{"compound": "PbGa2O4", "space_group": "Ama2", "method": "r2SCAN", "largest linear electro-optic coefficient [pm/V]": 3.10, "maximum n³r [pm/V]": 23.9, "maximum n³r/ε with ε along the applied field [pm/V]": 1.28}
{"compound": "trigonal CaPdTeO6", "space_group": "P-31c", "method": "r2SCAN", "1D u_rms(Ca) at 298 K [Å]": 0.081, "1D u_rms(Pd) at 298 K [Å]": 0.060, "1D u_rms(Te) at 298 K [Å]": 0.061, "1D u_rms(O) at 298 K [Å]": 0.083}
{"compound": "orthorhombic lithium magnesium rhenium nitride LiMg2ReN4", "space_group": "Pmn21", "method": "r2SCAN", "remark": "without LO-TO splitting", "top zone-centre optical mode [cm^-1]": 973}
{"compound": "cubic Ba2ScAsO6", "space_group": "Fm-3m", "system": "temp. 600 K", "method": "r2SCAN", "median mean free path of heat carriers [nm]": 31, "median group velocity of heat-carrying phonons [km/s]": 3.5, "median relaxation time τ of the heat carriers [ps]": 8.2}
{"compound": "AgCd2InS4", "space_group": "Cm", "method": "r²SCAN+rVV10", "E_form [eV atom⁻¹]": -0.65}
{"compound": "cubic cesium protactinium uranium sulfide Cs4Pa3US12", "space_group": "Im-3m", "system": "temp. 600 K", "method": "r²SCAN+rVV10", "phonon thermal conductivity [W/m-K]": 1.5, "κ_L (isotopically pure) [W/m-K]": 1.5, "lattice thermal conductivity including grain-boundary scattering (100 nm grains) [W/m-K]": 1.4, "lattice thermal diffusivity [mm²/s]": 1.1, "C_V per unit volume [MJ/(m³ K)]": 1.41, "heat-capacity-weighted anharmonic linewidth-to-frequency ratio in percent": 7.4}
{"compound": "Ba2Fe2Ti4O13", "space_group": "C2/m", "method": "r²SCAN+U", "maximum phonon frequency [cm^-1]": 879, "ω_LO,max at Γ [cm^-1]": 874, "mean phonon frequency [cm^-1]": 352, "Debye temperature θ_D from the average phonon frequency [K]": 676, "largest phonon band gap [cm^-1]": 0, "vibrational zero-point energy [meV/atom]": 65.5}
{"compound": "orthorhombic NbPSe", "space_group": "Immm", "method": "r2SCAN", "relative increase in electrical resistivity with temperature at room temperature [% per K]": 0.39, "electrical resistivity at 77 K [μΩ cm]": 6.3, "300 K resistivity of a 8 nm line along the most conductive of the three axes [μΩ cm]": 59, "300 K current-weighted mean free path of conduction electrons [nm]": 4.7, "Drude scattering time τ at room temperature [fs]": 10, "electronic contribution to the thermal conductivity at room temperature (Wiedemann–Franz law) [W/m-K]": 13}
{"compound": "ZnIn2Se2S2", "space_group": "P1", "method": "r²SCAN+rVV10 and r²SCAN", "Fröhlich coupling constant α for electrons": 0.510, "E_b (electron polaron) [meV]": 16, "effective mass of the electron polaron [m₀]": 0.19, "dimensionless Fröhlich hole–phonon coupling constant": 1.01, "stabilisation energy of the hole polaron [meV]": 31, "mean longitudinal optical phonon energy [meV]": 30}
{"compound": "tetragonal ordered Hg0.5Cd0.5Te", "space_group": "P-4m2", "system": "hole transport", "method": "HSE06 + SOC", "maximum PF/τ at 900 K with a Seebeck coefficient of at least 100 μV/K in magnitude [×10¹⁰ W/(m K² s)]": 28}
{"compound": "rhombohedral lithium chromium oxide Li2CrO4", "space_group": "R-3", "system": "electrons in the conduction band", "method": "r²SCAN + SOC", "remark": "The electrons are so heavy that they may hop rather than move in bands, which the calculation assumes", "(PF/τ)_max (300 K) [×10¹⁰ W/(m K² s)]": 3.3, "(PF/τ)_max (600 K) [×10¹⁰ W/(m K² s)]": 3.1, "(PF/τ)_max (900 K) [×10¹⁰ W/(m K² s)]": 2.7}
{"compound": "orthorhombic calcium aluminum telluride CaAl4Te7", "space_group": "Pmn21", "system": "temp. 600 K", "method": "r²SCAN+rVV10", "phonon thermal conductivity along the a axis [W/m-K]": 0.59, "lattice thermal conductivity along [010] [W/m-K]": 0.91, "lattice thermal conductivity κ_l in the c direction [W/m-K]": 0.94}
{"compound": "trigonal WMo2Te4Se2", "space_group": "P3m1", "system": "electrons in the conduction band", "method": "r²SCAN + SOC", "remark": "The undoped crystal's own electrons and holes change the coefficient by 10 μV/K or more up to 10¹⁸ per cm³ at 600 K and up to 10¹⁹ at 900 K, and the second set's often at heavier doping and lower temperature too. Those values hang on the gap, and on giving electrons and holes the same relaxation time. r2SCAN usually makes a gap too narrow. HSE06 gives these bands a gap of 0.71 eV", "Seebeck coefficient at room temperature and a carrier concentration of 1e+18 cm⁻³ [uV/K]": -463, "Seebeck coefficient at room temperature and a carrier concentration of 1e+19 cm⁻³ [uV/K]": -265, "Seebeck coefficient at room temperature and a carrier concentration of 1e+20 cm⁻³ [uV/K]": -80, "Seebeck coefficient at room temperature and a carrier concentration of 1e+21 cm⁻³ [uV/K]": -37}
{"compound": "trigonal titanium manganese arsenide TiMnAs2", "space_group": "P-3m1", "method": "PBEsol", "λ_ep (minority spin)": 0.40, "minority-spin transport electron-phonon coupling constant": 0.44}
{"compound": "monoclinic Ge(SeO3)2", "space_group": "P21/c", "method": "r2SCAN", "maximum phonon frequency [cm^-1]": 856, "mean phonon frequency [cm^-1]": 405, "Debye temperature θ_D from the average phonon frequency [K]": 777, "largest phonon band gap [cm^-1]": 65, "vibrational zero-point energy [meV/atom]": 75.4, "gravimetric heat capacity at constant volume (298 K) [J/g·K]": 0.493}
{"compound": "Gd2Hf2O5S2", "space_group": "I4/mmm", "system": "at 300 K", "method": "r2SCAN", "median group velocity v_g of the heat carriers in the most thermally resistive direction [km/s]": 1.9, "κ-weighted median phonon lifetime for transport along the least conductive direction [ps]": 47}